Calculated properties

| Compound | Case | Theory | Mean Bader charge on 2 Al atoms at 2.1 Å from the defect centre [e] | Mean Bader charge on 2 Al atoms at 2.3 Å from the defect centre [e] | Mean Bader charge on 6 O atoms at 2.7 Å from the defect centre [e] | Mean Bader charge on 4 O atoms at 2.8 Å from the defect centre [e] | Bader partial charge q on one oxygen atom lying 2.9 Å from the defect center [e] | Mean Bader charge on 2 O atoms at 3.9 Å from the defect centre [e] |
|---|---|---|---|---|---|---|---|---|
| sapphire (Al2O3) | chlorine incorporated on the oxygen sublattice (Cl_O), charge state +1 | r2SCAN | 2.49 | 2.50 | -1.66 | -1.67 | -1.67 | -1.67 |